We ran PBEsol on ZrHfN2 (P-6m2) (on the lattice of ZrMoN2) and found that its mean distance to the nearest neighbour is 2.206 Å and its mean distance from the Hf site to its 6 nearest neighbours is 2.198 Å.
When HfSb₂ (P4/nmm) ([110]–[001] shear strain: +4.5%) is calculated with r2SCAN, the mean distance to the nearest neighbour is 2.963 Å, the shortest distance from Hf to its first shell of neighbours is 3.000 Å and the longest distance from Hf to its first shell of neighbours is 3.120 Å.
We ran HSE06 on wurtz-stannite Cu₂CdSiSe₄ ([100]–[001] shear strain: +2.25%) and found that its mean distance to the nearest neighbour is 2.370 Å, its shortest distance from Cu to its first shell of neighbours is 2.426 Å and its longest distance from Cu to its first shell of neighbours is 2.475 Å.
When AlB3N4 (P-4m2) (+3% uniaxial strain along [110], other dimensions held) is calculated with r2SCAN, the mean distance to the nearest neighbour is 1.643 Å, the shortest distance from N to its first shell of neighbours is 1.616 Å and the longest distance from N to its first shell of neighbours is 1.624 Å.
When GeSnS₂Se₂ (Pm) (using the HfSnS₂Se₂ cell parameters) is calculated with r2SCAN+rVV10, the mean distance to the nearest neighbour is 2.553 Å and the mean distance from the Ge site to its 6 nearest neighbours is 2.550 Å.
When InPS (P2₁/m) (using the InAsS cell parameters) is calculated with PBEsol, the mean distance to the nearest neighbour is 2.524 Å and the mean distance from the P site to its 3 nearest neighbours is 2.452 Å.
We ran r2SCAN on CuAgSn₂N₂O₂ (Pm) (using the CuAgGe₂N₂O₂ cell parameters) and found that its mean distance to the nearest neighbour is 1.932 Å and its mean distance from the Sn site to its 4 nearest neighbours is 1.971 Å.
We ran r2SCAN on Sn3GeSi (R3m) (+1.8% shear strain between [1-100] and [0001]) and found that its mean distance to the nearest neighbour is 2.603 Å, its shortest distance from Si to its first shell of neighbours is 2.405 Å and its longest distance from Si to its first shell of neighbours is 2.658 Å.
When In4N3Sb (P3m1) (on the lattice of In4N3As) is calculated with r2SCAN, the mean distance to the nearest neighbour is 2.217 Å and the mean distance from the Sb site to its 4 nearest neighbours is 2.734 Å.
We ran r2SCAN on Mg2CuInSe4 (I-42m) (on the lattice of Mg2CuGaSe4) and found that its mean distance to the nearest neighbour is 2.446 Å and its mean distance from the In site to its 4 nearest neighbours is 2.574 Å.
We ran r2SCAN on VSn₃ (I4/mmm) and found that its mean distance to the nearest neighbour is 3.196 Å, its lattice constant a is 4.548 Å, its lattice constant c is 8.980 Å and its mean distance from the Sn site to its 12 nearest neighbours is 3.202 Å.
When WRu₄Al₃ (I4/mmm) (uniaxially strained by -2.25% along [100], zero transverse strain) is calculated with r2SCAN, the mean distance to the nearest neighbour is 2.562 Å, the shortest distance from W to its first shell of neighbours is 2.577 Å and the longest distance from W to its first shell of neighbours is 2.613 Å.